Computed values

| compound | space group | system | theory | remark | energy change of the overall reaction per etched atom [eV] |
|---|---|---|---|---|---|
| α-AlF3(01-12), six-coordinated site | - | reaction Al* + 3 F* + 2 SiCl4(g) → Al vacancy + AlFCl2(g) + 2 SiFCl3(g) at a top Al atom (originally bonded to 6 F), lateral cell area of 1.92 nm² | r2SCAN+rVV10 | this method missed its lab check on which materials etch | 5.11 |
| ScF3 (bulk) | Pm-3m | etch reaction ScF3(s) + 3 C2H6(g) → Sc(C2H5)3(g) + 3 HF(g) | ωB97M-V//r2SCAN+rVV10 | only r2SCAN+rVV10 has a lab check's verdict | 11.75 |
| Al2O3 (bulk) | R-3c | etch reaction 1/2 Al2O3(s) + 3 HCl(g) + THF(g) → AlCl3(THF)(g) + 1.5 H2O(g) | r2SCAN+rVV10 | - | -0.13 |
| bulk PbF2 | Fm-3m | etch reaction PbF2(s) + CO(g) → PbF2(CO)(g) | r2SCAN+rVV10 | - | 2.33 |
| β-ZrF4(100) with one added ZrF4 unit | - | reaction Zr* + 4 F* + iPrOH(g) → ZrF3(OiPr)(g) + HF(g) at the added Zr atom (originally bonded to 6 F), 1.54 nm² cell | r2SCAN+rVV10 | this method missed its lab check on which materials etch | 2.39 |
| amorphous-phase HfOF2 | - | reaction Hf* + 4 F* + HNMe2(g) → Hf vacancy + HfF3(NMe2)(g) + HF(g) at a top Hf atom (originally bonded to 6 F), lateral cell area of 1.39 nm² | RPBE//r2SCAN+rVV10 | r2SCAN+rVV10 missed its lab check on which materials etch; one site of one small amorphous model | 1.94 |
| (01-12) GaF3 with one additional GaF3 unit | - | reaction Ga* + 3 F* + 3 Si(CH3)3(OCH3)(g) → Ga(OCH3)3(g) + 3 SiF(CH3)3(g) at the added Ga atom (originally bonded to 6 F), lateral cell area of 2.01 nm² | rev-vdW-DF2//r2SCAN+rVV10 | r2SCAN+rVV10 missed its lab check on which materials etch | 1.38 |
| fluorinated rutile SnO2(110), with 9.3 F per nm² | - | reaction Sn* + 4 F* + PMe3(g) → Sn vacancy + SnF4(PMe3)(g) at a top Sn atom (originally bonded to 5 O and 1 F), 1.29 nm² cell | RPBE//r2SCAN+rVV10 | not checked against measurements; sensitive to the slab's thickness | 1.59 |
| SnF4(001) surface | - | reaction Sn* + 4 F* + Htfac(g) → Sn vacancy + SnF3(tfac)(g) + HF(g) (tfac = trifluoroacetylacetonate) at a top Sn atom (originally bonded to 6 F), lateral cell area of 1.65 nm² | r2SCAN+rVV10 | this method missed its lab check on which materials etch | 4.23 |
| fluorinated monoclinic ZrO2(-111), with 18.0 F per nm² | - | reaction Zr* + 4 F* + NMe3(g) → Zr vacancy + ZrF4(NMe3)(g) at a top Zr atom (originally bonded to 6 F; already out on the surface, 6.4 Å from its lattice site), in a rebuilt form of the surface, 1.33 nm² cell | HSE06-D3(BJ)//r2SCAN+rVV10 | not checked against measurements; the surface has many rebuilt forms, and lower ones may exist; the surface is metastable, as it has a lower form | 1.35 |
| NiCl2(10-14) | - | reaction Ni* + 2 Cl* + 2 CH3COOH(g) → Ni vacancy + Ni(CH3COO)2(g) + 2 HCl(g) at a top Ni atom (originally bonded to 5 Cl), 1.44 nm² cell | rev-vdW-DF2//r2SCAN+rVV10 | r2SCAN+rVV10 missed its lab check on which materials etch; a structure isn't fully relaxed; another spin state is close in energy | 2.70 |
| bare anatase TiO2(101) | - | reaction Ti* + 4 CF3COOH(g) → Ti vacancy holding 4 H + Ti(CF3COO)4(g) at a top Ti atom (originally bonded to 5 O), 1.55 nm² cell | r2SCAN+rVV10 | this method missed its lab check on which materials etch; the last uptake includes an O atom's return to its site | -0.80 |
| clean bixbyite Y2O3(111) | - | reaction Y* + 3 CF3COOH(g) → Y vacancy holding 3 H + Y(CF3COO)3(g) at a top Y atom (originally bonded to 5 O), lateral cell area of 1.94 nm² | r2SCAN+rVV10 | this method missed its lab check on which materials etch | -0.98 |
| NiF2(110) surface | - | reaction Ni* + 2 F* + 2 HI(g) → Ni vacancy + NiI2(g) + 2 HF(g) at a top Ni atom (originally bonded to 5 F), lateral cell area of 1.20 nm² | RPBE//r2SCAN+rVV10 | r2SCAN+rVV10 missed its lab check on which materials etch | 1.03 |
| bulk CoO | Fm-3m | etch reaction CoO(s) + 2 HCl(g) + NH3(g) → CoCl2(NH3)(g) + H2O(g) | r2SCAN+rVV10 | - | -0.48 |
| LaCl3 (bulk) | P63/m | etch reaction LaCl3(s) + NH3(g) → LaCl2(NH2)(g) + HCl(g) | ωB97M-V//r2SCAN+rVV10 | only r2SCAN+rVV10 has a lab check's verdict | 5.13 |
| SrF2(111) surface | - | reaction Sr* + 2 F* + HNMe2(g) → Sr vacancy + SrF(NMe2)(g) + HF(g) at a top Sr atom (originally bonded to 7 F), lateral cell area of 1.29 nm² | r2SCAN+rVV10 | this method missed its lab check on which materials etch | 8.48 |
| LaF3(0001) | - | reaction La* + 3 F* + 3 H2O(g) → La vacancy + La(OH)3(g) + 3 HF(g) at a top La atom (originally bonded to 9 F), 1.33 nm² cell | HSE06-D3(BJ)//r2SCAN+rVV10 | r2SCAN+rVV10 missed its lab check on which materials etch | 7.97 |
| (100) HfF4 with one additional HfF4 unit | - | reaction Hf* + 4 F* + HNMe2(g) → HfF3(NMe2)(g) + HF(g) at the added Hf atom (originally bonded to 6 F), lateral cell area of 1.52 nm² | r2SCAN+rVV10 | this method missed its lab check on which materials etch | 3.22 |
| β-ZrF4(100) carrying one extra ZrF4 formula unit | - | reaction Zr* + 4 F* + 4 SiBr4(g) → ZrBr4(g) + 4 SiFBr3(g) at the added Zr atom (originally bonded to 6 F), lateral cell area of 1.54 nm² | HSE06-D3(BJ)//r2SCAN+rVV10 | r2SCAN+rVV10 missed its lab check on which materials etch | 0.42 |
| bulk CdF2 | Fm-3m | etch reaction CdF2(s) + CO(g) → CdF2(CO)(g) | RPBE//r2SCAN+rVV10 | only r2SCAN+rVV10 has a lab check's verdict | 1.43 |
| PdCl2 (bulk) | Pnnm | etch reaction PdCl2(s) + 2 H(Me2amd)(g) → Pd(Me2amd)2(g) + 2 HCl(g) (Me2amd = N,N'-dimethylacetamidinate) | r2SCAN+rVV10 | - | 2.15 |
| BaF2(111) | - | reaction Ba* + 2 F* + 2 Ga(NMe2)3(g) → Ba vacancy + Ba(NMe2)2(g) + 2 GaF(NMe2)2(g) at a top Ba atom (originally bonded to 7 F), 1.48 nm² cell | r2SCAN+rVV10 | this method missed its lab check on which materials etch | 7.93 |
| MnCl2(10-14) | - | reaction Mn* + 2 Cl* + HNMe2(g) → Mn vacancy + MnCl(NMe2)(g) + HCl(g) at a top Mn atom (originally bonded to 5 Cl), 1.58 nm² cell | r2SCAN+rVV10 | this method missed its lab check on which materials etch | 4.12 |